Calculated properties

According to r2SCAN meta-GGA, tetragonal IrSrAs (I4_1md, tetragonal) has an absorption of a small sphere in water (400 to 700 nm) of 21 μm²/μm³ and an absorption of a small sphere in water (700 to 1350 nm) of 7.4 μm²/μm³. According to HSE06 hybrid DFT, MnWO3Cl2 (Cmcm) has a sizes of the largest moments within atomic spheres (Mn) of 4.18 μB. At the r2SCAN meta-GGA level, orthorhombic ZnCu5 (Cmmm, orthorhombic) shows a states at the Fermi level of 0.28 per eV per atom. At the r2SCAN+rVV10 level, hexagonal TaK3Br8 (P6_3mc, hexagonal) shows a mean Bader charge (K) of 0.86 e, a mean Bader charge (Ta) of 2.32 e and a mean Bader charge (Br) of -0.61 e. At the r2SCAN meta-GGA level, PrMg2 (Fd-3m) shows a mean Bader basin volume (Pr) of 30.6 Å³ and a mean Bader basin volume (Mg) of 26.1 Å³. According to r2SCAN meta-GGA, tetragonal GaTcTi (I4mm, tetragonal) has a nearest neighbours (Ti–Tc) of 2.64 Å and a nearest neighbours (Tc–Ga) of 2.69 Å. According to r2SCAN meta-GGA, orthorhombic In2Sc5Si2 (Cmce, orthorhombic) has a unscreened plasma energy of free electrons of 2.32 eV, a least unscreened plasma energy over polarisations of 1.42 eV, a lowest plasmon of 14.09 eV, a plasmonic quality −ε1/ε2 at 633 nm of 0.00, a sunlight absorbed by an opaque piece of 46 % and a daylight through a 10 nm film of 30 %. At the r2SCAN meta-GGA level, rhombohedral TaAg6F12 (R-3, rhombohedral) shows a states at the Fermi level per eV per atom of its element (Ag 4d) of 0.77, a states at the Fermi level per eV per atom of its element (Ta 5d) of 0.023 and a states at the Fermi level per eV per atom of its element (F 2p) of 0.15. At the r2SCAN meta-GGA level, SrAu2Zn5 (Immm) shows a colour CIELAB (L*) of 89, a colour CIELAB (a*) of 0.00, a colour CIELAB (b*) of 0.00 and a colour CIELAB (C*) of 1. At the r2SCAN meta-GGA level, rhombohedral Cu2IrSr (R3m, rhombohedral) shows a resistivity times mean free path along worst axis of 49.2 ×10⁻¹⁶ Ω m². At the r2SCAN meta-GGA level, cubic Ca8N4S (F-43m, cubic) shows a formation energy of -1.1 eV per atom. According to HSE06 hybrid DFT, tetragonal ordered Ag2Te0.5Se2.5 (I4/m, tetragonal) has a calculated band gap with spin-orbit coupling of 0.00 eV.